DFT results

Q: What does DD-PBE0 on HSE06 geometries give for a F interstitial paired with a Si antisite on the C site ($\mathrm{F_{i}}$–$\mathrm{Si_{C}}$) in 4H-silicon carbide (4H polytype, charge 0, spin 1/2, on the hexagonal site of C, about Cs symmetry, nucleus: Si with 3 C at 1.84 to 1.91 Å, 1 F at 2.07 Å and 1 Si at 2.22 Å, 2.22 Å from the atom with the most spin) (remark: this charge is never the stable one; the isotropic part lacks core polarization)?
A: The Si-29 contact hyperfine constant is -41.2 MHz and the b(²⁹Si) (A∥ = a + 2b) is -13.5 MHz.

Q: What does HSE06 give for Au on Si's site next to interstitial Li in diamond cubic Si (Fd-3m) (charge 0, spin 1, about C3v symmetry, nucleus: Si with 3 Si at 2.33 Å and 1 Au at 2.36 Å, 2.36 Å from the atom with the most spin) (remark: the ground state is unsure; rough, as it's sensitive to the k-mesh; the isotropic part lacks core polarization)?
A: The Si-29 contact hyperfine constant is 17.7 MHz and the b(²⁹Si) (A∥ = a + 2b) is 0.86 MHz.